Calculated properties

Crystal; Case; Method; Remark; E_seg (best site, relative to the matching site in bulk NiSi, negative if bound) [eV]
W substituting for Si at the (110) twin boundary in MnP-type NiSi; 1.47 solute atoms per nm²; GGA-PBEsol; not checked against measurements; -1.33